DFT results

1. monolayer GaSe-type AlS on a polar α-In2Se3-type Ga2S3 monolayer, 1×1 AlS (GaSe type) cell on 1×1 polar-layer cell, polar layer strained to fit, P pointing away from AlS, which is on the polar layer's sixfold side: HSE06 on r2SCAN+rVV10 geometries (remark: not checked against measurements) valence band offset (GaSe-type AlS's edge minus the polar layer's) 0.728 eV, valence band edge of GaSe-type AlS relative to the vacuum below the polar layer -5.027 eV, conduction band offset (GaSe-type AlS's edge minus the polar layer's) 0.823 eV, conduction band edge of GaSe-type AlS relative to the vacuum below the polar layer -2.216 eV
2. monolayer SnS2 on a polar monolayer of CuGaP2Se6, √3×√3 on 1×1 cells, rotated by 30°, the polar layer strained to fit, the polar layer's dipole towards SnS2, which lies on its side with the Cu: optB86b-vdW (remark: not checked against measurements) VBM energy difference ΔE_VBM (SnS2 minus polar layer) -1.129 eV, valence band maximum of SnS2 relative to the vacuum level below the polar layer -6.955 eV, conduction band discontinuity, E_c(SnS2) − E_c(polar layer) -0.314 eV, conduction-band minimum (CBM) energy of SnS2, with the vacuum level below the polar layer set to zero -5.382 eV